Computed values

r2SCAN gives Hf5Ti2Sn2N6 (P-3m1) a formation energy of -1.55 eV per atom.
r2SCAN+rVV10 gives Dy1 Se2 Tl1 (R-3m) a formation energy of -1.61 eV per atom.